According to HSE, NbVMo4 (P21/m) (-1.2% biaxial strain in the (001) plane) has an average DOS within approximately ±0.4 eV of the Fermi level of 0.428 states/eV per atom, a strain energy of 4.674 meV per atom and a mean in-plane stress (negative in compression) of -4.047 GPa.
At the LDA level, Cr3Ir13 (Amm2) shows an average DOS within approximately ±0.4 eV of the Fermi level of 1.031 states/eV per atom, a max. atomic spin moment m_s of 0.001 μB and a degree of spin polarisation around E_F of 4.48 %.
According to r2SCAN+rVV10, Fe3CoPtNi7 (Pmmm) has an average DOS within approximately ±0.4 eV of the Fermi level of 0.541 states/eV per atom, a degree of spin polarisation around E_F of -47.70 % and a max. atomic spin moment m_s of 3.211 μB.
According to rSCAN, NbIrCuAl (P-43m) has an average DOS within approximately ±0.4 eV of the Fermi level of 0.427 states/eV per atom.
According to GGA-PBEsol, ZrCd2 (I41/amd) (-2.25% biaxial strain in the (001) plane) has an average DOS within approximately ±0.4 eV of the Fermi level of 0.852 states/eV per atom, a strain energy of 7.744 meV per atom and a mean in-plane stress (negative in compression) of -2.758 GPa.
At the r²SCAN level, Co6PtNi5 (Immm) shows an average DOS within approximately ±0.4 eV of the Fermi level of 0.826 states/eV per atom, a degree of spin polarisation around E_F of -67.10 % and a max. atomic spin moment m_s of 1.976 μB.
According to vdW-DF-cx, NiPdAu7 (P-31m) has an average DOS within approximately ±0.4 eV of the Fermi level of 0.581 states/eV per atom.
At the SG4 level, Bi10Te3 (R-3m) shows an average DOS within approximately ±0.4 eV of the Fermi level of 0.185 states/eV per atom.
According to SOGGA, C14 Mo2Co3Si (on the lattice of Mn2Co3Si) has an average DOS within approximately ±0.4 eV of the Fermi level of 1.092 states/eV per atom.
At the r2SCAN+D3(BJ) level, Nb4Se3S5 (Cm) (Cm order with 50% unlike pairs) shows an average DOS within approximately ±0.4 eV of the Fermi level of 0.521 states/eV per atom and an energy difference ΔE with respect to the Cm arrangement having 58% dissimilar-atom pairs of 1.420 meV per atom.
According to r²SCAN, MoPtGe (Pnma) has an average DOS within approximately ±0.4 eV of the Fermi level of 0.669 states/eV per atom, a G_H of 76.38 GPa, a Hill-averaged Young's modulus of 206.0 GPa, a ν_H of 0.349, an isotropic aggregate V_P of 4.986 km/s and a shear sound speed (polycrystalline) of 2.402 km/s.
According to AM05, Pd2Au8InSn (P-1) has an average DOS within approximately ±0.4 eV of the Fermi level of 0.316 states/eV per atom.
At the HLE17 level, Sr3Cr2O8 (R-3m) (remark: doubtful: the average over energy may be far from the value at the Fermi level itself, and can even change the other way) shows an average DOS within approximately ±0.4 eV of the Fermi level of 0.389 states/eV per atom.
At the r²SCAN level, Cr5B3 (I4/mcm) (+1.5% biaxial strain in the (001) plane, other dimensions held) shows an average DOS within approximately ±0.4 eV of the Fermi level of 0.777 states/eV per atom, a strain energy of 9.291 meV per atom and a mean in-plane stress (negative in compression) of 10.57 GPa.
At the rMS-RPBEl level, Hf2ZrCo9 (R-3m) shows an average DOS within approximately ±0.4 eV of the Fermi level of 1.424 states/eV per atom.
According to r²SCAN, Cu2HgGeSe2Te2 (Fmm2) has an average DOS within approximately ±0.4 eV of the Fermi level of 0.145 states/eV per atom.
According to r²SCAN, MoTlOF2 (P4/mmm) (Pmmm order) has an average DOS within approximately ±0.4 eV of the Fermi level of 0.517 states/eV per atom.
According to LDA, Al3In4N4P3 (Imm2) has an average DOS within approximately ±0.4 eV of the Fermi level of 0.066 states/eV per atom.
At the SCAN level, BaSrCa2Zn4Sn4 (C2/m) (remark: doubtful) shows an average DOS within approximately ±0.4 eV of the Fermi level of 0.244 states/eV per atom.
At the GGA-PBEsol level, Ti2Co4CuRh (P4/mmm) (at 5 GPa) shows an average DOS within approximately ±0.4 eV of the Fermi level of 1.020 states/eV per atom, a degree of spin polarisation around E_F of -18.48 % and a max. atomic spin moment m_s of 0.604 μB.
According to LDA, PtSi (Pmmn) has an average DOS within approximately ±0.4 eV of the Fermi level of 0.271 states/eV per atom.
According to HSE, RbK2P (P4/mmm) (P4/mmm order with 67% unlike pairs) has an average DOS within approximately ±0.4 eV of the Fermi level of 0.330 states/eV per atom.
At the GGA-PBEsol level, RuAu7 (I4/mmm) shows an average DOS within approximately ±0.4 eV of the Fermi level of 0.785 states/eV per atom, a G_H of 17.69 GPa, a Hill-averaged Young's modulus of 51.39 GPa, a max. atomic spin moment m_s of 0.942 μB, a ν_H of 0.452 and an isotropic aggregate V_P of 3.311 km/s.
At the LDA level, NbMoWReSe8 (Pmm2) (-0.75% biaxial strain in the (010) plane) shows an average DOS within approximately ±0.4 eV of the Fermi level of 0.420 states/eV per atom.
According to HSE06+D3(BJ), Nb3VS8 (P-6m2) has an average DOS within approximately ±0.4 eV of the Fermi level of 0.237 states/eV per atom, a degree of spin polarisation around E_F of -51.41 % and a max. atomic spin moment m_s of 1.144 μB.
According to BEEF-vdW, Fe5Co6In (Immm) (-0.8% biaxial strain in the (001) plane) has an average DOS within approximately ±0.4 eV of the Fermi level of 0.785 states/eV per atom, a degree of spin polarisation around E_F of -59.85 % and a max. atomic spin moment m_s of 2.767 μB.
According to r²SCAN, NbMnAl (P63/mmc) (spins alternating (11-20) planes) has an average DOS within approximately ±0.4 eV of the Fermi level of 0.663 states/eV per atom, a max. atomic spin moment m_s of 3.333 μB and an energy difference ΔE with respect to the ferromagnetically initialised state of 161.3 meV per Mn atom.
According to MS0, ZrTaNbReS8 (Cm) has an average DOS within approximately ±0.4 eV of the Fermi level of 0.324 states/eV per atom.
According to LDA, LaAgSb (P63/mmc) (on the lattice of LaCuSb) has an average DOS within approximately ±0.4 eV of the Fermi level of 0.211 states/eV per atom.
At the GGA-PBEsol level, Bi2SbS4 (Imma) shows an average DOS within approximately ±0.4 eV of the Fermi level of 0.330 states/eV per atom, a G_H of 14.82 GPa, a Hill-averaged Young's modulus of 40.61 GPa, a ν_H of 0.370, an isotropic aggregate V_P of 3.423 km/s and a shear sound speed (polycrystalline) of 1.554 km/s.
At the LDA (VWN) level, Ta8SeS3 (I4mm) (at 12 GPa) shows an average DOS within approximately ±0.4 eV of the Fermi level of 0.492 states/eV per atom.
At the GGA-PBEsol level, Y6As2Sb3Bi (C2/m) (-1.5% biaxial strain in the (001) plane) shows an average DOS within approximately ±0.4 eV of the Fermi level of 0.172 states/eV per atom, a strain energy of 4.849 meV per atom and a mean in-plane stress (negative in compression) of -1.886 GPa.